Calculated properties

| Crystal | Space group | Case | Method | Remark | Result |
|---|---|---|---|---|---|
| Ca2VO3 | P-3m1 | - | r²SCAN+U | - | net moment 0.0 μB/atom |
| AuAsS | P21 | - | r²SCAN+rVV10 | - | energy of formation 0.1 eV/atom |
| EuIrSi3 | I4mm | (101) surface | r²SCAN | - | surface energy 1.4 J/m2 |
| AgAl3Sb2Te2 | P-4m2 | - | G₀W₀@r²SCAN (with r²SCAN's spin-orbit coupling added) | - | calculated least direct gap by G0W0 with spin-orbit coupling 1.64 eV; calculated excess of the least direct gap over the band gap by G0W0 with spin-orbit coupling 0.00 eV |
| Mg4CdS5 | I-4m2 | - | Boltzmann equation in r²SCAN | - | ratio of the best direction's lattice thermal conductivity to the worst's at 300 K by the Boltzmann equation in r2SCAN 2.53; lattice thermal conductivity in its worst direction at 300 K by the Boltzmann equation in r2SCAN 5.95 W/(m K); mean width of the phonons, as a share of their frequency, in r2SCAN at 300 K 0.9 %; mean lattice thermal conductivity at 300 K by the Boltzmann equation in r2SCAN 12.03 W/(m K) |
| InTa3O9 | P21/m | - | r²SCAN+rVV10 | - | bulk modulus 144 GPa |
| Y12Pd6Al | Im-3 | - | r²SCAN | - | density 5.85 g/cm³; energy above competing phases 25 meV/atom; cohesive energy 4.72 eV/atom; states at Fermi level 0.79 per eV per atom |
| MgHfO3 (magnesium hafnate) | R-3 | - | PBE0 | without LO-TO splitting | top optical phonon 676 cm-1 |
| Rh4In3Ga | P4/mmm | - | r²SCAN+rVV10, from the Fermi surface | - | mean plasma frequency 4.99 eV |
| ScHf2N3 | P-3m1 | (10-12) face | r²SCAN | - | surface energy 1.6 J/m2 |
| YSb3S6 | P21/m | - | r²SCAN+rVV10 | - | net moment 0.0 μB/atom |
| BaAg3Al5 | Cmcm | (010) surface | GGA-PBEsol | - | work function 3.8 eV |